Computed values

Formula & Symmetry & Theory & Remark & Mean electron effective mass [electron masses] \\
\hline
Ba2CN2F2 & P-3m1 & r²SCAN & - & 0.61 \\
barium indium nitride (Ba3InN3) & P63/m, no. 176 & r²SCAN & - & 0.26 \\
Na2ScAsS4 & P2/m, no. 10 & HSE & - & 0.29 \\
cesium rubidium lead iodide (CsRb3Pb4I12) & Pm, no. 6 & AM05 & - & 0.48 \\
LaYLuF3Br6 & Cm & optPBE-vdW & doubtful & 6.22 \\
barium potassium gold fluoride (BaKAuF6) & C2, no. 5 & r²SCAN+D3(BJ) & doubtful & 4.03 \\
Ga3InP3Sb & Amm2, no. 38 & mTASK & - & 0.17 \\
YCd2NbO6 & R3 & GAM & - & 0.48 \\
ordered Sn0.2Si0.4Ge0.4 & Cm, no. 8 & r²SCAN & - & 0.24 \\
AsSb3STe5 & R3m, no. 160 & SCAN+rVV10 & - & 0.10 \\
Rb3KI8 & Cm & rev-vdW-DF2 & doubtful & 0.26 \\
CdZn2SSe2 & Cm, no. 8 & AM05 & - & 0.10 \\
Mg4SSeTe2 & P3m1, no. 156 & rSCAN & - & 0.25 \\
Mg2Zn2SeTe3 & P-4m2, no. 115 & LDA & - & 0.14 \\
Sc2C3N6 & C2/m, no. 12 & GGA-PBEsol & - & 0.81 \\
Pb2SO & Pmc21, no. 26 & rVV10 & - & 0.43 \\
Mg3HgZn2S2Se4 & P1, no. 1 & r²SCAN & - & 0.18 \\
Al2AsSb & P3m1 & GGA-PBEsol & - & 0.10 \\
cesium rubidium telluride (CsRbTe) & F-43m, no. 216 & LDA & - & 0.29 \\
Cs3RbPd2TeSe3 & P1, no. 1 & GGA-PBEsol & doubtful & 0.73 \\
gallium(III) arsenate & I-4, no. 82 & TASK & - & 0.62 \\
Zn3Hg3SeTe5 & Pmm2, no. 25 & r²SCAN & - & 0.04 \\
SrCd2Br5Cl & Cm, no. 8 & GGA-PBEsol & - & 0.37 \\
BaHfP2O8 & P-3m1, no. 164 & r²SCAN+rVV10 & - & 0.74 \\